one-shot HSE06 on r2SCAN+rVV10 orbitals and geometries predicts that a freestanding Ga2O3 membrane with (100) faces and 6 cation layers, taken from the β polymorph (C2/m) (indexed on a 12.2 × 3.0 × 5.8 Å cell, 2×1 cell, with 1 × (O replaced by 2 F) on each face per 35 Å² cell) (remark: not checked against measurements) has a surface energy (mean of both faces, relative to the crystal and free HF and H2O at 0 K) of 0.4 J m⁻², an energy relative to the bulk β (C2/m) phase and free HF and H2O at 0 K of 64.7 meV per cation, an E(products) − E(reactants) per O replaced by 2 F when the clean slab reacts with HF and liberates H2O of -0.411 eV and an ionisation energy change ΔIE from the bare film (bulk band-edge reference, two-face average) of 2.23 eV.
r2SCAN+rVV10 predicts that the reaction SiHCl(g) → SiHCl* (addition to dangling bonds; the Si atom bridges the two sites) at an atom of a step's edge and the lower terrace's nearest (bare C and bare Si) on otherwise hydrogen-terminated 4H-SiC(0001) surface with steps one bilayer high (A = 2.62 nm² per surface cell) (remark: not checked against measurements) has an E(product) − E(separated reactants) of -4.81 eV.